DFT results

amorphous phase of In-Ga-Zn-O with 3:2:1 cation stoichiometry, O atom (neighbours Ga at 1.85 Å (which has 4 O), In at 2.15 Å (5 O), In at 2.28 Å (6 O)), quenched structure 6, no defects
functional: r2SCAN meta-GGA
remark: not checked against measurements; a learned potential made the glass
O 1s BE shift (initial state only) vs. mean O BE of the defect-free film: 0.09 eV

a-InGaO (In:Ga = 2:1), O atom (bonded to 3 In and 1 Ga; 3.24 Å from the defect) at interstitial H (charge +1; as a hydroxyl; nearest metals In at 2.3 Å, In at 2.5 Å, In at 2.8 Å, In at 2.8 Å and In at 2.8 Å)
functional: r2SCAN meta-GGA
remark: not checked against measurements; a learned potential made the glass; without the cell's charged background, about 0.2 eV higher per unit of positive charge; with the core hole its sign may differ
O 1s BE shift (initial state only) vs. mean O BE of the defect-free film: -0.20 eV
initial-state oxygen 1s core-electron binding energy minus that of the same atom without the defect: -0.06 eV